Calculations on Sn at the Σ7 (321)[-111] symmetric tilt grain boundary in fcc Rh (substituting for Rh, 3.7 solute atoms per nm²) with PBEsol + Landauer transport (remark: the same calculation in r2SCAN missed its lab check on pure metals' clean boundaries; may not be converged) yield a segregation-induced change in GB specific resistance of 0.114 fΩ m², an areal resistance of 0.621 fΩ m², an average reflection probability R of 58.7 % and an area-normalized Landauer conductance of 0.9460 ×10¹⁵ S/m².

With r2SCAN + Landauer transport, we obtain for copper at a coherent Σ3 (111)[1-10] twin boundary in face-centered cubic aluminum (solute in place of Al, solute density per area 7.24 nm⁻²) (remark: this method missed its lab check on pure metals' clean boundaries; the solute hardly binds there; the solute's site lies off the boundary plane; may not be converged) a segregation-induced change in GB specific resistance of 0.095 fΩ m², an areal resistance of 0.231 fΩ m², an average reflection probability R of 24.3 % and an area-normalized Landauer conductance of 1.056 ×10¹⁵ S/m².

With LAK + Landauer transport, we obtain for the bcc W Σ5 (310)[001] symmetrical tilt grain boundary containing Ag (solute in place of W, solute density per area 6.3 nm⁻²) (remark: the same calculation in r2SCAN missed its lab check on pure metals' clean boundaries; the solute changed the boundary's structure; may not be converged) a segregation-induced change in GB specific resistance of 1.16 fΩ m², an areal resistance of 2.45 fΩ m², an average reflection probability R of 65.2 % and an area-normalized Landauer conductance of 0.2663 ×10¹⁵ S/m².

With r2SCAN + Landauer transport, we obtain for manganese at a coherent Σ3 (111)[1-10] twin boundary in face-centered cubic iridium (solute in place of Ir, solute density per area 5.21 nm⁻²) (remark: this method missed its lab check on pure metals' clean boundaries; what a magnetic solute adds depends strongly on the functional; may not be converged) a segregation-induced change in GB specific resistance of 0.34 fΩ m², an areal resistance of 0.437 fΩ m², an average reflection probability R of 45.3 % and an area-normalized Landauer conductance of 1.036 ×10¹⁵ S/m².

Calculations on Sc at the Σ3 CSL twist boundary on the (110) plane of bcc Mo (solute in place of Mo, solute density per area 4.75 nm⁻²) with PBEsol + Landauer transport (remark: the same calculation in r2SCAN missed its lab check on pure metals' clean boundaries; the solute hardly binds there; the solute's site lies off the boundary plane; the solute changed the boundary's structure; may not be converged) yield a segregation-induced change in GB specific resistance of 0.348 fΩ m², an areal resistance of 1.09 fΩ m², an average reflection probability R of 56.6 % and an area-normalized Landauer conductance of 0.5198 ×10¹⁵ S/m².